Formula, Symmetry, System, Method, Calculated maximum bandgap in the neighbourhood of the Fermi energy [eV], Calculated HOMO-LUMO gap [eV], Cell spin magnetic moment [Bohr magnetons], Largest single-site spin moment (m_max) [Bohr magnetons]
SnInAgTe4, I-4, "Nb-on-Sn substitution, 1 in every 5 substituted", B3PW91, 1.331, 1.331, 1, 0.756